Cs4KVWO4F8 in Pmm2 was studied in DFT-r2SCAN, where its energy of formation equals -2.90 eV/atom.
Sc18Al7N12 in P-62m was studied in DFT-r2SCAN, where its energy of formation equals -1.52 eV/atom.
Na3Zn2SbO6 in C2/m was studied in DFT-r2SCAN, where its energy of formation equals -1.78 eV/atom.
LaZrAs in P4/nmm was studied in DFT-r2SCAN, where its energy of formation equals -1.14 eV/atom.
LiAl2SiB3O10 in P-1 (spin-restricted) was studied in DFT-r2SCAN, where its energy of formation equals -2.78 eV/atom.
Within r²SCAN+rVV10, HfZnGa11As13 in P1 is found to have an energy of formation of -0.42 eV/atom.
PrOsSi in I4_1md was studied in DFT-r2SCAN, where its energy of formation equals -0.48 eV/atom.
Within r²SCAN+rVV10, BaPbS2 in R-3m is found to have an energy of formation of -1.54 eV/atom.
TaNbRe2 in Fm-3m was studied in DFT-r2SCAN, where its energy of formation equals -0.43 eV/atom.
Mg11Al6Ti6O32 in R32 was studied in DFT-HSE06, where its energy of formation equals -3.05 eV/atom.
Within r²SCAN+rVV10, Mn4(OH)9F7·H2O in P1 is found to have an energy of formation of -1.71 eV/atom.
Mo9O23F8 in P1 was studied in r²SCAN+U+rVV10, where its energy of formation equals -2.02 eV/atom.